DFT results

According to r2SCAN meta-GGA, a-H-B-N-Si (18 at.% B, 18 at.% N and 16 at.% Si, balance H, 2.170 g/cc) (remark: a learned potential made the glass) has a static dielectric constant of 8.52.
According to r2SCAN meta-GGA, Ta16.4La13.1Hf3.3O67.2 glass (remark: a learned potential made the glass) has a static dielectric constant of 18.8.
According to r2SCAN with HSE06's shift, a-B0.46C0.08N0.46 (3.017 g/cc) (remark: a learned potential made the glass; this method failed a lab check: refractive index) has a refractive index at 633 nm of 2.269.
According to r2SCAN meta-GGA, a-C-Si-B-H (35 at.% Si, 11 at.% B and 8 at.% H, balance C, 2.698 g/cc) (remark: a learned potential made the glass) has a static dielectric constant of 12.0.
At the r2SCAN with HSE06's shift level, a-Ge–Te–Se (20 at.% Ge, 30 at.% Te and 50 at.% Se) (remark: a learned potential made the glass; this method failed a lab check: Tauc gap, between like materials) shows a theoretical Tauc gap of 1.04 eV.
According to r2SCAN meta-GGA, a-Ta0.48Hf0.26La0.15Nb0.11O2.22 (remark: a learned potential made the glass) has a static dielectric constant of 20.5.
At the r2SCAN+rVV10 level, a-B-N-H (30 at.% N and 11 at.% H, balance B, 1.821 g/cc) (remark: a learned potential made the glass) shows a Young's modulus of 137 GPa, a mean coordination of 3.76, a mean bond length of 1.595 Å, a formation energy of -0.486 eV/atom and a pressure of -0.98 GPa.
According to r2SCAN+rVV10, a-La0.6Zr0.4O1.7 (remark: a learned potential made the glass) has a density of 6.001 g/cm³, a Young's modulus of 105 GPa, a mean coordination of the cations of 6.60, a mean bond length of 2.346 Å and a formation energy of -3.72 eV/atom.
According to r2SCAN with HSE06's shift, a-Ga0.42Ge0.3W0.2In0.08O1.95 (remark: a learned potential made the glass) has a theoretical Tauc gap of 4.46 eV and a refractive index at 633 nm of 1.790.
According to r2SCAN meta-GGA, Fe0.6Co0.27Ta0.07B0.06 amorphous alloy (remark: a learned potential made the glass) has a density of 8.864 g/cm³, a mean coordination of 12.6, a mean bond length of 2.570 Å and a formation energy of 0.0643 eV/atom.
At the r2SCAN with HSE06's shift level, a-As–Se (50 at.% As and 50 at.% Se) (remark: a learned potential made the glass; this method failed a lab check: Tauc gap, between like materials) shows a theoretical Tauc gap of 1.29 eV.
According to r2SCAN with HSE06's shift, a-Ge0.12Si0.21Te0.38Se0.29 (remark: a learned potential made the glass) has a refractive index at 1550 nm of 2.825.